* CoGe4La2Pd3 [P4mm], Sr dopant on a La site (18-fold site), 1-in-8 replacement: DFT (PBEsol) DOS within ~0.4 eV of EF 0.660 states/eV per atom
* Fe3Pt [R-3m], Ag dopant on a Pt site, 1-in-8 replacement: OFR2 DOS within ~0.4 eV of EF 0.675 states/eV per atom, spin polarization near EF -51.98 %, total magnetization of the cell 70.05 μ_B, maximum atom-resolved spin moment 2.820 μ_B
* (100) EuGe3Pd surface [I4mm], 8.9-Å-thick slab: SevenNet-0 (machine-learned potential) E_surf 0.54 J/m^2
* manganese(II) fluorosulfate (MnS2O6F2) [P-3], 2D sheet, 3-layer: r2SCAN+D3(BJ) maximum atom-resolved spin moment 4.445 μ_B
* HfS2Se2V [C2/m]: DFT (PBEsol) DOS within ~0.2 eV of EF 0.487 states/eV per atom, spin polarization near EF 83.28 %, maximum atom-resolved spin moment 1.442 μ_B
* Hf3S5Se5Ta2 [P3m1]: r2SCAN meta-GGA DOS within ~0.4 eV of EF 0.308 states/eV per atom
* W2TiMoSi4 [Pmm2]: r2SCAN meta-GGA length of lattice vector a 3.150 Å, length of lattice vector b 7.372 Å, cell length c 10.18 Å
* Ba3O13V4 [C2/c], H dopant on an O site (site 1 of 7), 1-in-26 replacement: r2SCAN+D3(BJ) total magnetization of the cell 1 μ_B, maximum atom-resolved spin moment 0.353 μ_B